DFT results

Formula  Symmetry  Functional  Result
Y6Ir5Au  Immm  DFT (r2SCAN)  DOS(EF) (with SOC) 0.43 per eV per atom
Hf2Mn3Ru  P6_3/mmc  DFT (r2SCAN)  DOS(EF) (with SOC) 0.83 per eV per atom; E_coh (SOC) 4.96 eV per atom
Zr5Co4Pt  P4/mmm  DFT (r2SCAN)  DOS(EF) (with SOC) 0.73 per eV per atom; E_coh (SOC) 5.61 eV per atom
YPd2Au  P4/mmm  DFT (r2SCAN)  DOS(EF) (with SOC) 0.17 per eV per atom
Ba2PtAs3  Fmmm  r2SCAN+rVV10  DOS(EF) (with SOC) 0.43 per eV per atom
Ca3IrCu2  Pnma  DFT (r2SCAN)  DOS(EF) (with SOC) 0.63 per eV per atom; E_coh (SOC) 3.60 eV per atom
Au4Ga2Sn  R-3m  DFT (r2SCAN)  DOS(EF) (with SOC) 0.37 per eV per atom
CaAu4Sn12  Im-3  DFT (r2SCAN)  DOS(EF) (with SOC) 0.37 per eV per atom
Ti10NiSnSb4  I422  DFT (r2SCAN)  DOS(EF) (with SOC) 0.72 per eV per atom
CrNi14Ir  Amm2  DFT (r2SCAN)  DOS(EF) (with SOC) 1.09 per eV per atom; E_coh (SOC) 4.59 eV per atom
Ba2Mg4Sn3Bi  P-4m2  DFT (r2SCAN)  DOS(EF) (with SOC) 0.15 per eV per atom
GdOsIrSi2  I-4m2  DFT (r2SCAN)  DOS(EF) (with SOC) 0.32 per eV per atom
Cu3Te4  C2/m  DFT (r2SCAN)  DOS(EF) (with SOC) 0.51 per eV per atom
CsBeTiTe3  P2_1/m  r2SCAN+rVV10  DOS(EF) (with SOC) 0.10 per eV per atom
PdAu6Ga  I4/mmm  DFT (r2SCAN)  DOS(EF) (with SOC) 0.29 per eV per atom
YPt4In4  P6_3/mmc  DFT (r2SCAN)  DOS(EF) (with SOC) 0.38 per eV per atom
WCrSi2  P4mm  DFT (r2SCAN)  DOS(EF) (with SOC) 0.27 per eV per atom; E_coh (SOC) 5.25 eV per atom
TiV2AuN  P4/mmm  DFT (r2SCAN)  DOS(EF) (with SOC) 0.36 per eV per atom
RhPd2PtGe2  Pmc21  DFT (r2SCAN)  DOS(EF) (with SOC) 0.25 per eV per atom
BaIrCu2  R-3m  DFT (r2SCAN)  DOS(EF) (with SOC) 0.53 per eV per atom
La6Pd2Sn  Immm  DFT (r2SCAN)  DOS(EF) (with SOC) 0.93 per eV per atom
HfTiMo  Amm2  DFT (r2SCAN)  DOS(EF) (with SOC) 1.19 per eV per atom
ZrRhIrGa  I-4m2  DFT (r2SCAN)  DOS(EF) (with SOC) 0.24 per eV per atom
La5Bi3  P6_3/mcm  r2SCAN+rVV10  DOS(EF) (with SOC) 0.73 per eV per atom